DFT results

N vacancy near the SiO2/polar-GaN interfaces, interface 1 (SiO2 on Ga-polar GaN(0001)), 1.3 Å into the GaN by r²SCAN (remark: one site in one model; a metastable level in HSE06; the defect moves or rebonds away from this site; includes a wider rearrangement of the stack; its rebonding leaves an atom further out short of a bond; the same calculation in HSE06 missed its lab check) => defect transition level (+3/+2) above EV of GaN 1.46 eV, defect transition level (+2/+1) above EV of GaN 0.99 eV
nitrogen vacancy (V_N) in the vicinity of the Al2O3/GaN(0001) interface, 4.1 Å into the GaN from interface 1 (Ga-face (0001) GaN against Al2O3), site bonded to 4 Ga by TASK (remark: one site in one model; a metastable level in HSE06; the same calculation in HSE06 missed its lab check) => defect transition level (+3/+2) above EV of GaN 0.03 eV